Relaxed structures from a DFT study of interstitial C at the prismatic ⟨a⟩ edge dislocation in Zr (P63/mmc)

They can include metastable forms and reference structures, such as a clean host or a free molecule. Learned potentials proposed many of the starting structures, and made any amorphous part.

The defect in the dipole's cell (CZr648), relaxed in PBEsol with the first 426 atoms held:
649
Lattice="42.8226 0 0 1.4974 33.2304 0 0 0 10.2462" pbc="T T T"
Zr 22.397 1.718 0.001
Zr 38.797 1.658 0.001
Zr 19.105 1.843 0.001
Zr 42.098 1.768 0.001
Zr 2.595 1.905 0.001
Zr 5.899 1.98 0.001
Zr 9.207 1.999 0
Zr 12.515 1.992 0
Zr 15.815 1.95 0.001
Zr 27.325 4.314 0.002
Zr 30.59 4.271 0.002
Zr 33.858 4.281 0.002
Zr 37.131 4.336 0.002
Zr 24.057 4.397 0.002
Zr 40.414 4.427 0.001
Zr 20.778 4.509 0.001
Zr 0.894 4.551 0.001
Zr 17.471 4.646 0.001
Zr 4.231 4.682 0.001
Zr 7.544 4.727 0
Zr 10.853 4.735 0
Zr 14.162 4.714 0.001
Zr 28.981 7.032 0.002
Zr 32.212 7.011 0.002
Zr 35.45 7.041 0.002
Zr 25.745 7.098 0.002
Zr 38.702 7.116 0.001
Zr 22.488 7.199 0.002
Zr 41.988 7.227 0.001
Zr 19.185 7.325 0.002
Zr 2.51 7.369 0
Zr 5.886 7.537 -0.001
Zr 15.815 7.493 0.002
Zr 9.193 7.571 0
Zr 12.492 7.559 0
Zr 27.467 9.833 0.002
Zr 30.615 9.784 0.002
Zr 33.768 9.786 0.002
Zr 36.917 9.84 0.002
Zr 24.33 9.92 0.002
Zr 40.05 9.937 0.001
Zr 21.213 10.041 0.002
Zr 43.151 10.082 0
Zr 18.153 10.219 0.001
Zr 3.355 10.304 0
Zr 6.324 10.525 0
Zr 15.158 10.459 0
Zr 9.267 10.57 -0.001
Zr 12.204 10.558 0.001
Zr 25.98 12.685 0.002
Zr 38.373 12.695 0.002
Zr 22.896 12.801 0.002
Zr 41.447 12.831 0.001
Zr 1.659 13.036 0
Zr 19.847 12.976 0.001
Zr 4.687 13.236 0
Zr 16.818 13.181 0.001
Zr 7.727 13.33 0
Zr 10.751 13.344 0
Zr 13.777 13.309 0.001
Zr 21.46 15.733 0.001
Zr 42.86 15.772 0.001
Zr 18.414 15.911 0.001
Zr 3.085 15.954 0
Zr 15.351 16.044 0
Zr 6.154 16.076 0
Zr 9.221 16.135 0
Zr 12.281 16.124 0
Zr 1.485 18.677 0.001
Zr 19.999 18.65 0.001
Zr 4.565 18.797 0
Zr 16.923 18.771 0
Zr 7.654 18.88 0
Zr 10.747 18.906 0
Zr 13.839 18.861 0
Zr 2.952 21.513 0.001
Zr 18.519 21.497 0
Zr 6.061 21.604 0
Zr 12.302 21.647 0
Zr 15.416 21.59 0
Zr 9.18 21.653 0
Zr 4.434 24.31 0.001
Zr 17.028 24.303 0
Zr 7.579 24.374 0
Zr 10.735 24.395 0
Zr 13.888 24.37 0
Zr 2.624 26.989 0.001
Zr 18.805 26.991 0
Zr 5.873 27.066 0.001
Zr 9.109 27.109 0
Zr 12.341 27.111 0
Zr 15.57 27.069 0
Zr 20.538 29.638 0
Zr 43.692 29.613 0.001
Zr 4.163 29.723 0.001
Zr 17.263 29.738 0
Zr 7.441 29.791 0
Zr 10.717 29.817 0
Zr 13.992 29.8 0
Zr 41.984 32.232 0.001
Zr 22.217 32.285 0.001
Zr 2.478 32.367 0.001
Zr 18.929 32.405 0.001
Zr 5.774 32.464 0.001
Zr 9.064 32.509 0
Zr 12.359 32.514 0
Zr 15.648 32.483 0.001
Zr 20.722 0.927 2.562
Zr 40.465 0.885 2.563
Zr 0.959 1.019 2.562
Zr 17.437 1.04 2.562
Zr 4.252 1.104 2.562
Zr 7.548 1.144 2.562
Zr 10.858 1.146 2.562
Zr 14.158 1.115 2.562
Zr 35.497 3.45 2.563
Zr 25.674 3.481 2.563
Zr 38.778 3.525 2.563
Zr 22.4 3.577 2.563
Zr 42.074 3.641 2.563
Zr 19.111 3.702 2.562
Zr 2.565 3.772 2.562
Zr 5.868 3.815 2.562
Zr 9.192 3.811 2.562
Zr 12.52 3.81 2.562
Zr 15.829 3.793 2.562
Zr 30.59 6.118 2.563
Zr 33.822 6.127 2.563
Zr 24.126 6.227 2.563
Zr 27.36 6.154 2.563
Zr 37.06 6.177 2.563
Zr 20.871 6.325 2.563
Zr 40.314 6.259 2.563
Zr 0.78 6.364 2.562
Zr 4.149 6.444 2.561
Zr 7.514 6.436 2.561
Zr 10.855 6.436 2.562
Zr 14.204 6.439 2.563
Zr 17.565 6.43 2.563
Zr 32.183 8.837 2.564
Zr 25.886 8.916 2.563
Zr 29.029 8.854 2.564
Zr 35.339 8.866 2.564
Zr 38.481 8.937 2.563
Zr 22.765 9.011 2.563
Zr 41.598 9.038 2.562
Zr 19.672 9.122 2.563
Zr 1.852 9.156 2.561
Zr 7.788 9.242 2.561
Zr 10.742 9.245 2.56
Zr 13.693 9.245 2.559
Zr 4.849 9.253 2.56
Zr 16.643 9.253 2.563
Zr 27.494 11.63 2.563
Zr 30.61 11.58 2.564
Zr 33.733 11.583 2.563
Zr 36.851 11.641 2.563
Zr 24.39 11.719 2.563
Zr 39.957 11.738 2.563
Zr 21.299 11.835 2.563
Zr 43.042 11.869 2.562
Zr 3.256 12.031 2.561
Zr 18.245 11.991 2.562
Zr 6.252 12.135 2.561
Zr 9.245 12.12 2.561
Zr 12.247 12.128 2.562
Zr 15.234 12.129 2.562
Zr 22.905 14.56 2.562
Zr 41.419 14.58 2.563
Zr 19.847 14.716 2.562
Zr 1.649 14.751 2.562
Zr 4.686 14.91 2.562
Zr 16.806 14.877 2.562
Zr 7.721 14.977 2.562
Zr 10.741 14.984 2.562
Zr 13.764 14.97 2.562
Zr 18.396 17.64 2.562
Zr 3.083 17.668 2.562
Zr 6.146 17.778 2.561
Zr 9.209 17.829 2.561
Zr 12.265 17.821 2.561
Zr 15.333 17.754 2.562
Zr 1.455 20.429 2.563
Zr 20.008 20.408 2.561
Zr 16.929 20.532 2.562
Zr 4.534 20.555 2.562
Zr 7.631 20.631 2.562
Zr 13.832 20.615 2.561
Zr 10.731 20.654 2.562
Zr 2.863 23.314 2.562
Zr 18.584 23.295 2.561
Zr 6 23.404 2.562
Zr 12.303 23.443 2.561
Zr 15.45 23.387 2.561
Zr 9.15 23.45 2.561
Zr 4.234 26.131 2.562
Zr 17.187 26.119 2.561
Zr 7.483 26.199 2.562
Zr 10.718 26.221 2.562
Zr 13.95 26.192 2.561
Zr 2.528 28.824 2.562
Zr 18.88 28.819 2.561
Zr 5.808 28.908 2.562
Zr 15.611 28.906 2.561
Zr 9.079 28.956 2.562
Zr 12.346 28.957 2.561
Zr 20.542 31.496 2.562
Zr 43.67 31.486 2.562
Zr 4.143 31.59 2.562
Zr 17.265 31.596 2.562
Zr 7.425 31.656 2.562
Zr 10.708 31.683 2.562
Zr 13.991 31.662 2.562
Zr 22.397 1.718 5.124
Zr 38.797 1.658 5.125
Zr 19.105 1.843 5.124
Zr 42.098 1.768 5.124
Zr 2.595 1.905 5.124
Zr 5.899 1.98 5.124
Zr 9.207 1.999 5.123
Zr 12.515 1.992 5.123
Zr 15.815 1.95 5.124
Zr 27.325 4.314 5.125
Zr 30.59 4.271 5.125
Zr 33.857 4.28 5.125
Zr 37.131 4.336 5.125
Zr 24.057 4.397 5.125
Zr 40.414 4.427 5.124
Zr 20.778 4.509 5.124
Zr 0.894 4.551 5.124
Zr 17.471 4.646 5.124
Zr 4.231 4.682 5.124
Zr 7.544 4.728 5.123
Zr 10.853 4.735 5.123
Zr 14.162 4.714 5.124
Zr 28.981 7.032 5.125
Zr 32.212 7.011 5.125
Zr 35.45 7.041 5.125
Zr 25.745 7.098 5.125
Zr 38.702 7.116 5.125
Zr 22.489 7.199 5.125
Zr 41.988 7.227 5.124
Zr 19.185 7.325 5.125
Zr 2.51 7.369 5.123
Zr 5.886 7.537 5.122
Zr 15.815 7.493 5.125
Zr 9.193 7.571 5.123
Zr 12.492 7.559 5.123
Zr 27.467 9.833 5.125
Zr 30.615 9.784 5.125
Zr 33.768 9.786 5.125
Zr 36.917 9.84 5.125
Zr 24.33 9.92 5.125
Zr 40.05 9.937 5.124
Zr 21.213 10.041 5.125
Zr 43.151 10.082 5.123
Zr 18.153 10.219 5.124
Zr 3.355 10.304 5.123
Zr 6.324 10.525 5.123
Zr 15.158 10.459 5.123
Zr 9.267 10.57 5.123
Zr 12.204 10.558 5.124
Zr 25.98 12.685 5.125
Zr 38.373 12.694 5.125
Zr 22.896 12.801 5.125
Zr 41.447 12.831 5.124
Zr 1.659 13.036 5.123
Zr 19.847 12.975 5.125
Zr 4.687 13.236 5.123
Zr 16.818 13.181 5.124
Zr 7.727 13.33 5.123
Zr 10.75 13.344 5.123
Zr 13.776 13.309 5.124
Zr 21.46 15.733 5.124
Zr 42.86 15.772 5.124
Zr 18.414 15.911 5.124
Zr 3.085 15.954 5.123
Zr 15.351 16.044 5.124
Zr 6.154 16.076 5.123
Zr 9.221 16.135 5.123
Zr 12.281 16.124 5.123
Zr 1.485 18.677 5.124
Zr 19.999 18.65 5.124
Zr 4.565 18.797 5.123
Zr 16.923 18.771 5.124
Zr 7.654 18.88 5.123
Zr 10.747 18.906 5.123
Zr 13.839 18.861 5.123
Zr 2.952 21.513 5.124
Zr 18.519 21.497 5.123
Zr 6.061 21.604 5.123
Zr 12.302 21.647 5.123
Zr 15.416 21.59 5.123
Zr 9.18 21.653 5.123
Zr 4.434 24.31 5.124
Zr 17.028 24.303 5.123
Zr 7.579 24.374 5.123
Zr 10.735 24.395 5.123
Zr 13.888 24.37 5.123
Zr 2.624 26.989 5.124
Zr 18.805 26.991 5.123
Zr 5.873 27.066 5.124
Zr 9.109 27.109 5.123
Zr 12.341 27.111 5.123
Zr 15.57 27.069 5.123
Zr 20.538 29.638 5.123
Zr 43.693 29.613 5.124
Zr 4.163 29.723 5.124
Zr 17.263 29.738 5.123
Zr 7.441 29.791 5.123
Zr 10.717 29.817 5.123
Zr 13.992 29.8 5.123
Zr 41.984 32.232 5.124
Zr 22.217 32.285 5.124
Zr 2.478 32.367 5.124
Zr 18.929 32.405 5.124
Zr 5.774 32.464 5.124
Zr 9.064 32.509 5.124
Zr 12.359 32.514 5.123
Zr 15.648 32.483 5.124
Zr 20.722 0.927 7.685
Zr 40.465 0.885 7.686
Zr 0.959 1.019 7.685
Zr 17.437 1.04 7.685
Zr 4.252 1.104 7.685
Zr 7.547 1.144 7.685
Zr 10.857 1.146 7.685
Zr 14.158 1.115 7.685
Zr 35.497 3.45 7.686
Zr 25.674 3.481 7.686
Zr 38.778 3.526 7.686
Zr 22.4 3.577 7.686
Zr 42.074 3.641 7.686
Zr 19.111 3.702 7.685
Zr 2.565 3.772 7.686
Zr 5.868 3.815 7.685
Zr 9.192 3.811 7.685
Zr 12.52 3.81 7.685
Zr 15.829 3.793 7.685
Zr 30.59 6.118 7.686
Zr 33.822 6.127 7.686
Zr 24.126 6.227 7.686
Zr 27.36 6.154 7.686
Zr 37.06 6.177 7.686
Zr 20.871 6.325 7.686
Zr 40.314 6.259 7.686
Zr 0.78 6.364 7.685
Zr 4.149 6.444 7.684
Zr 7.513 6.436 7.684
Zr 10.855 6.436 7.685
Zr 14.203 6.439 7.686
Zr 17.565 6.43 7.686
Zr 32.183 8.837 7.687
Zr 25.886 8.916 7.686
Zr 29.029 8.854 7.687
Zr 35.339 8.866 7.687
Zr 38.481 8.937 7.686
Zr 22.765 9.011 7.686
Zr 41.598 9.038 7.685
Zr 19.672 9.122 7.686
Zr 1.852 9.156 7.684
Zr 7.788 9.242 7.684
Zr 10.742 9.245 7.683
Zr 13.693 9.245 7.682
Zr 4.849 9.253 7.683
Zr 16.643 9.253 7.686
Zr 27.495 11.63 7.686
Zr 30.61 11.58 7.687
Zr 33.733 11.583 7.687
Zr 36.851 11.641 7.686
Zr 24.39 11.719 7.686
Zr 39.957 11.738 7.686
Zr 21.299 11.835 7.686
Zr 43.042 11.869 7.685
Zr 3.256 12.031 7.684
Zr 18.245 11.991 7.685
Zr 6.252 12.135 7.684
Zr 9.245 12.12 7.684
Zr 12.247 12.129 7.685
Zr 15.234 12.129 7.685
Zr 22.905 14.56 7.686
Zr 41.419 14.58 7.686
Zr 19.847 14.716 7.685
Zr 1.649 14.751 7.685
Zr 4.686 14.91 7.685
Zr 16.806 14.877 7.685
Zr 7.721 14.977 7.685
Zr 10.741 14.984 7.685
Zr 13.764 14.969 7.685
Zr 18.396 17.64 7.685
Zr 3.083 17.668 7.685
Zr 6.146 17.778 7.684
Zr 9.209 17.829 7.684
Zr 12.265 17.821 7.684
Zr 15.333 17.754 7.685
Zr 1.455 20.429 7.686
Zr 20.008 20.408 7.684
Zr 16.929 20.532 7.684
Zr 4.534 20.555 7.685
Zr 7.631 20.631 7.685
Zr 13.832 20.615 7.684
Zr 10.731 20.654 7.685
Zr 2.863 23.314 7.685
Zr 18.584 23.295 7.684
Zr 6 23.404 7.685
Zr 12.303 23.443 7.684
Zr 15.45 23.387 7.684
Zr 9.15 23.45 7.684
Zr 4.234 26.131 7.685
Zr 17.187 26.119 7.684
Zr 7.483 26.199 7.685
Zr 10.719 26.221 7.684
Zr 13.95 26.192 7.684
Zr 2.528 28.824 7.685
Zr 18.88 28.819 7.685
Zr 5.808 28.908 7.685
Zr 15.611 28.906 7.684
Zr 9.079 28.956 7.684
Zr 12.346 28.957 7.685
Zr 20.542 31.496 7.685
Zr 43.67 31.486 7.686
Zr 4.143 31.59 7.685
Zr 17.265 31.596 7.685
Zr 7.425 31.656 7.685
Zr 10.708 31.683 7.685
Zr 13.991 31.662 7.685
Zr 25.668 1.628 0.001
Zr 28.945 1.565 0.002
Zr 32.234 1.551 0.002
Zr 35.518 1.589 0.001
Zr 29.076 12.604 0.001
Zr 32.178 12.572 0.001
Zr 35.279 12.606 0.001
Zr 30.638 15.396 0
Zr 33.693 15.396 0
Zr 27.57 15.46 0
Zr 36.757 15.466 0.001
Zr 24.507 15.57 0.001
Zr 39.817 15.588 0.001
Zr 26.093 18.334 0.001
Zr 38.214 18.342 0.001
Zr 23.054 18.49 0.003
Zr 41.251 18.511 0.003
Zr 27.666 21.084 0.013
Zr 36.628 21.093 0.012
Zr 24.655 21.217 0.003
Zr 39.636 21.226 0.004
Zr 21.607 21.377 0
Zr 42.684 21.39 0.002
Zr 38.034 23.972 -0.001
Zr 1.312 24.213 0.001
Zr 20.145 24.205 0
Zr 25.381 26.791 -0.001
Zr 38.815 26.789 0.002
Zr 22.065 26.893 0
Zr 42.166 26.888 0.001
Zr 30.412 29.441 0.003
Zr 33.767 29.437 0.006
Zr 28.774 32.121 0.001
Zr 32.086 32.09 0.002
Zr 35.405 32.102 0.001
Zr 38.693 32.144 0.001
Zr 25.498 32.18 0.001
Zr 32.138 24.016 0.248
Zr 27.283 0.749 2.562
Zr 30.581 0.726 2.563
Zr 33.885 0.735 2.562
Zr 24.007 0.814 2.562
Zr 37.17 0.785 2.563
Zr 28.944 3.43 2.563
Zr 32.221 3.419 2.563
Zr 32.16 14.315 2.564
Zr 25.98 14.438 2.563
Zr 29.064 14.351 2.563
Zr 35.257 14.353 2.564
Zr 38.344 14.448 2.564
Zr 30.618 17.08 2.563
Zr 33.685 17.081 2.563
Zr 27.55 17.155 2.563
Zr 36.752 17.16 2.563
Zr 24.486 17.288 2.563
Zr 39.818 17.298 2.563
Zr 21.439 17.471 2.562
Zr 42.863 17.493 2.562
Zr 29.117 19.849 2.563
Zr 32.146 19.819 2.563
Zr 35.171 19.855 2.563
Zr 26.071 20.011 2.563
Zr 38.218 20.011 2.564
Zr 23.047 20.226 2.561
Zr 41.241 20.235 2.563
Zr 30.608 22.549 2.565
Zr 33.672 22.567 2.563
Zr 27.692 22.744 2.563
Zr 36.595 22.725 2.563
Zr 24.731 22.985 2.561
Zr 39.547 22.977 2.563
Zr 21.692 23.169 2.561
Zr 42.579 23.182 2.563
C 32.128 24.161 2.563
Zr 27.103 25.729 2.562
Zr 30.468 25.687 2.563
Zr 33.752 25.71 2.563
Zr 37.097 25.723 2.564
Zr 23.756 25.89 2.561
Zr 40.454 25.896 2.564
Zr 20.447 26.016 2.561
Zr 43.783 26.028 2.563
Zr 28.761 28.525 2.562
Zr 35.431 28.529 2.563
Zr 25.461 28.575 2.562
Zr 32.088 28.551 2.562
Zr 38.732 28.571 2.563
Zr 22.16 28.707 2.562
Zr 42.054 28.708 2.562
Zr 27.122 31.273 2.562
Zr 30.417 31.257 2.562
Zr 33.747 31.256 2.562
Zr 37.054 31.263 2.562
Zr 40.353 31.348 2.562
Zr 23.833 31.371 2.562
Zr 32.138 24.016 4.88
Zr 25.668 1.628 5.125
Zr 28.945 1.565 5.124
Zr 32.233 1.551 5.123
Zr 35.518 1.589 5.125
Zr 29.076 12.604 5.126
Zr 32.178 12.572 5.126
Zr 35.278 12.605 5.126
Zr 30.638 15.396 5.127
Zr 33.693 15.396 5.127
Zr 27.57 15.46 5.126
Zr 36.757 15.465 5.126
Zr 24.506 15.57 5.125
Zr 39.817 15.588 5.126
Zr 29.135 18.245 5.134
Zr 32.156 18.234 5.133
Zr 26.093 18.334 5.126
Zr 35.174 18.251 5.133
Zr 38.214 18.342 5.126
Zr 23.054 18.49 5.122
Zr 41.251 18.511 5.123
Zr 27.666 21.084 5.114
Zr 33.641 21.115 5.149
Zr 36.628 21.093 5.116
Zr 24.655 21.217 5.12
Zr 39.636 21.226 5.122
Zr 21.607 21.376 5.123
Zr 42.684 21.39 5.125
Zr 26.247 23.962 5.125
Zr 38.034 23.972 5.128
Zr 23.228 24.094 5.126
Zr 41.048 24.099 5.129
Zr 1.312 24.213 5.124
Zr 20.145 24.205 5.123
Zr 25.38 26.791 5.124
Zr 28.746 26.806 5.132
Zr 35.444 26.81 5.137
Zr 38.816 26.789 5.125
Zr 22.065 26.893 5.123
Zr 42.166 26.888 5.125
Zr 27.106 29.435 5.128
Zr 30.411 29.441 5.12
Zr 33.769 29.437 5.118
Zr 37.086 29.424 5.13
Zr 23.826 29.512 5.127
Zr 40.382 29.48 5.127
Zr 28.773 32.121 5.124
Zr 32.086 32.089 5.123
Zr 35.405 32.102 5.124
Zr 38.694 32.144 5.124
Zr 25.497 32.18 5.124
Zr 30.649 21.103 5.153
Zr 29.176 23.991 5.165
Zr 35.106 23.998 5.162
Zr 32.093 26.853 5.157
Zr 27.287 0.748 7.685
Zr 30.582 0.725 7.686
Zr 33.88 0.734 7.686
Zr 24.008 0.812 7.685
Zr 37.167 0.783 7.686
Zr 28.944 3.429 7.686
Zr 32.221 3.418 7.686
Zr 32.16 14.32 7.687
Zr 25.982 14.443 7.686
Zr 29.067 14.358 7.686
Zr 35.255 14.361 7.687
Zr 38.342 14.452 7.687
Zr 30.621 17.097 7.686
Zr 33.683 17.098 7.686
Zr 27.552 17.168 7.686
Zr 36.751 17.171 7.686
Zr 24.486 17.296 7.686
Zr 39.818 17.306 7.686
Zr 21.441 17.472 7.685
Zr 42.862 17.495 7.686
Zr 29.118 19.903 7.686
Zr 32.146 19.909 7.686
Zr 35.171 19.904 7.686
Zr 26.082 20.027 7.686
Zr 38.207 20.027 7.686
Zr 23.055 20.223 7.684
Zr 41.233 20.233 7.686
Zr 27.733 22.728 7.686
Zr 30.691 22.69 7.686
Zr 33.6 22.683 7.686
Zr 36.552 22.717 7.686
Zr 24.744 22.981 7.684
Zr 39.533 22.974 7.686
Zr 21.694 23.167 7.684
Zr 42.577 23.18 7.686
Zr 27.148 25.708 7.685
Zr 30.454 25.702 7.685
Zr 33.746 25.693 7.686
Zr 37.054 25.704 7.687
Zr 23.76 25.89 7.684
Zr 40.449 25.896 7.687
Zr 20.45 26.014 7.684
Zr 43.78 26.026 7.686
Zr 28.79 28.517 7.685
Zr 32.091 28.532 7.684
Zr 35.39 28.516 7.686
Zr 25.478 28.566 7.685
Zr 38.712 28.56 7.686
Zr 22.159 28.705 7.685
Zr 42.055 28.706 7.685
Zr 33.743 31.249 7.686
Zr 27.125 31.274 7.686
Zr 30.421 31.253 7.685
Zr 37.047 31.263 7.686
Zr 40.348 31.348 7.686
Zr 23.836 31.371 7.685
Zr 29.135 18.246 10.239
Zr 32.156 18.234 10.239
Zr 35.174 18.251 10.24
Zr 30.649 21.105 10.22
Zr 33.641 21.115 10.224
Zr 26.248 23.961 10.244
Zr 29.177 23.992 10.198
Zr 35.106 23.998 10.205
Zr 23.228 24.093 10.242
Zr 41.048 24.099 10.244
Zr 28.748 26.805 10.238
Zr 35.443 26.809 10.237
Zr 32.093 26.853 10.211
Zr 27.107 29.436 10.243
Zr 37.086 29.424 10.242
Zr 23.826 29.512 10.244
Zr 40.381 29.479 10.244

The defect in the perfect supercell (CZr256), relaxed in PBEsol with the first 40 atoms held:
257
Lattice="25.4644 0 0 12.7322 22.0528 0 0 0 10.2462" pbc="T T T"
Zr 14.324 4.594 0
Zr 14.324 10.108 0
Zr 9.549 12.864 0
Zr 19.098 12.864 0
Zr 23.873 15.621 0
Zr 27.056 15.621 0
Zr 30.239 15.621 0
Zr 25.464 18.377 0
Zr 28.648 18.377 0
Zr 27.056 21.134 0
Zr 14.324 0.919 2.562
Zr 14.324 6.432 2.562
Zr 12.732 9.189 2.562
Zr 15.915 9.189 2.562
Zr 11.141 11.945 2.562
Zr 14.324 11.945 2.562
Zr 17.507 11.945 2.562
Zr 22.281 14.702 2.562
Zr 31.831 14.702 2.562
Zr 27.056 17.459 2.562
Zr 14.324 4.594 5.123
Zr 14.324 10.108 5.123
Zr 9.549 12.864 5.123
Zr 19.098 12.864 5.123
Zr 23.873 15.621 5.123
Zr 27.056 15.621 5.123
Zr 30.239 15.621 5.123
Zr 25.464 18.377 5.123
Zr 28.648 18.377 5.123
Zr 27.056 21.134 5.123
Zr 14.324 0.919 7.685
Zr 14.324 6.432 7.685
Zr 12.732 9.189 7.685
Zr 15.915 9.189 7.685
Zr 11.141 11.945 7.685
Zr 14.324 11.945 7.685
Zr 17.507 11.945 7.685
Zr 22.281 14.702 7.685
Zr 31.831 14.702 7.685
Zr 27.056 17.459 7.685
Zr 3.18 1.842 0.016
Zr 6.39 1.834 0.004
Zr 9.555 1.838 0.004
Zr 12.734 1.838 0.001
Zr 15.915 1.838 0
Zr 19.094 1.838 0.004
Zr 22.258 1.835 0.005
Zr 25.467 1.84 0.017
Zr 4.809 4.615 0.015
Zr 7.973 4.599 0.001
Zr 20.677 4.599 0.002
Zr 23.84 4.615 0.017
Zr 27.057 4.592 0.016
Zr 6.377 7.362 0.001
Zr 9.555 7.354 0.001
Zr 12.734 7.352 0
Zr 15.915 7.352 0
Zr 19.095 7.354 0.001
Zr 22.272 7.361 0.001
Zr 25.456 7.374 0.004
Zr 28.656 7.375 0.004
Zr 11.143 10.108 0
Zr 17.506 10.109 0
Zr 20.688 10.112 -0.001
Zr 23.871 10.112 0.003
Zr 27.056 10.116 0.004
Zr 30.242 10.114 0.004
Zr 12.733 12.863 0
Zr 15.916 12.863 0
Zr 22.28 12.867 0
Zr 25.465 12.867 0
Zr 28.648 12.867 0.001
Zr 31.832 12.866 0.001
Zr 14.325 15.616 0.001
Zr 17.51 15.617 -0.001
Zr 20.691 15.619 0
Zr 33.422 15.62 0
Zr 12.729 18.363 0.002
Zr 15.919 18.364 0.001
Zr 19.101 18.374 0.003
Zr 22.283 18.377 0
Zr 31.83 18.377 0.001
Zr 35.012 18.374 0.004
Zr 14.325 21.095 0.017
Zr 17.521 21.116 0.004
Zr 20.697 21.131 0.004
Zr 23.875 21.134 0.001
Zr 30.238 21.133 0.001
Zr 33.416 21.131 0.005
Zr 36.592 21.115 0.004
Zr 1.591 0.9 2.57
Zr 4.797 0.905 2.567
Zr 7.966 0.915 2.567
Zr 11.145 0.917 2.563
Zr 17.502 0.917 2.563
Zr 20.68 0.915 2.568
Zr 23.849 0.904 2.567
Zr 3.199 3.685 2.571
Zr 6.37 3.671 2.561
Zr 9.555 3.675 2.562
Zr 12.733 3.675 2.562
Zr 15.913 3.675 2.562
Zr 19.091 3.674 2.562
Zr 22.276 3.67 2.561
Zr 25.45 3.684 2.57
Zr 4.773 6.438 2.561
Zr 7.958 6.432 2.559
Zr 11.142 6.432 2.561
Zr 17.506 6.432 2.561
Zr 20.689 6.432 2.56
Zr 23.873 6.439 2.561
Zr 27.055 6.459 2.567
Zr 6.367 9.194 2.562
Zr 9.549 9.19 2.561
Zr 19.098 9.189 2.562
Zr 22.279 9.194 2.562
Zr 25.462 9.198 2.566
Zr 28.648 9.199 2.566
Zr 7.957 11.946 2.562
Zr 20.689 11.946 2.562
Zr 23.871 11.95 2.562
Zr 27.055 11.951 2.564
Zr 30.24 11.95 2.563
Zr 9.548 14.7 2.562
Zr 12.732 14.701 2.561
Zr 15.915 14.701 2.561
Zr 19.099 14.7 2.562
Zr 25.463 14.704 2.562
Zr 28.647 14.704 2.562
Zr 11.136 17.453 2.562
Zr 14.323 17.457 2.56
Zr 17.51 17.453 2.562
Zr 20.692 17.455 2.562
Zr 23.873 17.457 2.562
Zr 30.237 17.457 2.562
Zr 33.418 17.455 2.563
Zr 12.724 20.212 2.561
Zr 15.921 20.211 2.561
Zr 19.105 20.208 2.565
Zr 22.285 20.212 2.564
Zr 25.465 20.214 2.562
Zr 28.645 20.214 2.562
Zr 31.825 20.212 2.565
Zr 35.005 20.208 2.567
Zr 3.198 1.829 5.116
Zr 6.372 1.844 5.126
Zr 9.556 1.839 5.124
Zr 12.735 1.838 5.124
Zr 15.915 1.838 5.123
Zr 19.093 1.839 5.124
Zr 22.278 1.843 5.126
Zr 25.449 1.828 5.116
Zr 4.799 4.609 5.119
Zr 7.968 4.598 5.119
Zr 11.146 4.596 5.123
Zr 17.503 4.597 5.122
Zr 20.681 4.598 5.12
Zr 23.85 4.609 5.119
Zr 27.056 4.613 5.116
Zr 6.375 7.358 5.119
Zr 9.555 7.354 5.121
Zr 12.735 7.352 5.123
Zr 15.915 7.352 5.123
Zr 19.095 7.354 5.122
Zr 22.275 7.358 5.12
Zr 25.459 7.355 5.126
Zr 28.655 7.354 5.125
Zr 7.962 10.111 5.123
Zr 11.143 10.109 5.123
Zr 17.506 10.109 5.123
Zr 20.687 10.111 5.123
Zr 23.869 10.113 5.124
Zr 27.056 10.109 5.126
Zr 30.243 10.113 5.124
Zr 12.733 12.863 5.123
Zr 15.916 12.863 5.123
Zr 22.281 12.866 5.123
Zr 25.464 12.865 5.124
Zr 28.648 12.865 5.124
Zr 31.832 12.866 5.124
Zr 11.14 15.616 5.122
Zr 14.324 15.616 5.121
Zr 17.509 15.617 5.123
Zr 20.691 15.62 5.123
Zr 33.423 15.62 5.123
Zr 12.732 18.368 5.119
Zr 15.918 18.368 5.12
Zr 19.101 18.372 5.124
Zr 22.282 18.377 5.124
Zr 31.831 18.377 5.124
Zr 35.012 18.372 5.124
Zr 14.325 21.108 5.119
Zr 17.507 21.128 5.125
Zr 20.691 21.134 5.126
Zr 23.874 21.134 5.124
Zr 30.239 21.134 5.124
Zr 33.422 21.134 5.127
Zr 36.607 21.128 5.126
Zr 1.59 0.922 7.672
Zr 4.807 0.898 7.669
Zr 7.971 0.914 7.684
Zr 11.145 0.918 7.687
Zr 17.501 0.918 7.687
Zr 20.675 0.915 7.685
Zr 23.838 0.899 7.671
Zr 3.18 3.673 7.668
Zr 6.389 3.678 7.682
Zr 9.553 3.675 7.682
Zr 12.733 3.675 7.685
Zr 15.913 3.675 7.684
Zr 19.092 3.676 7.682
Zr 22.257 3.679 7.682
Zr 25.466 3.672 7.67
Zr 7.963 6.435 7.682
Zr 11.142 6.433 7.684
Zr 17.505 6.433 7.685
Zr 20.683 6.435 7.682
Zr 4.788 6.45 7.682
Zr 23.858 6.45 7.682
Zr 27.056 6.471 7.669
Zr 6.368 9.192 7.682
Zr 9.55 9.189 7.685
Zr 19.096 9.189 7.686
Zr 22.279 9.192 7.683
Zr 25.46 9.202 7.684
Zr 28.65 9.202 7.684
Zr 7.958 11.946 7.685
Zr 20.688 11.947 7.685
Zr 23.87 11.95 7.686
Zr 27.055 11.951 7.684
Zr 30.24 11.95 7.687
Zr 9.548 14.7 7.684
Zr 12.732 14.7 7.685
Zr 15.915 14.7 7.685
Zr 19.099 14.7 7.685
Zr 25.464 14.703 7.685
Zr 28.647 14.703 7.685
Zr 11.138 17.453 7.682
Zr 14.323 17.45 7.682
Zr 17.508 17.454 7.683
Zr 20.692 17.454 7.686
Zr 23.873 17.457 7.685
Zr 30.237 17.458 7.685
Zr 33.419 17.454 7.687
Zr 12.723 20.192 7.682
Zr 15.923 20.192 7.681
Zr 19.108 20.205 7.684
Zr 22.285 20.212 7.684
Zr 25.465 20.214 7.685
Zr 28.646 20.214 7.685
Zr 31.825 20.212 7.684
Zr 35.002 20.204 7.685
C 1.591 2.758 8.966
Zr 11.146 4.596 10.245
Zr 17.502 4.596 10.245
Zr 7.961 10.112 10.245
Zr 11.14 15.616 10.245
